First-principles data

amorphous In-Zn-O with In:Zn = 2:1, O atom (bonded to 3 In and 1 Zn; 3.27 Å from the defect) at interstitial H (charge -1; as a hydroxyl; nearest metals Zn at 2.5 Å, Zn at 2.6 Å, In at 2.7 Å, In at 2.8 Å and In at 2.9 Å) by LAK on r²SCAN geometries (remark: such values missed their lab check; a learned potential made the glass; metals trap two of the electrons, and in HSE06 such forms are almost never as stable as charge +1; includes a lasting rearrangement of the glass; the sign means little, as η is near 1) → ¹⁷O C_Q -1.57 MHz
gas-phase ion-pair formation e⁻ + AlMe2(NMe2) → AlMe2⁻ + NMe2⁺ (rearranged) + e⁻ by B2GP-PLYP-D3(BJ)//ωB97X-D3(BJ) (remark: not checked against measurements) → thermodynamic threshold (T = 0 K) 9.00 eV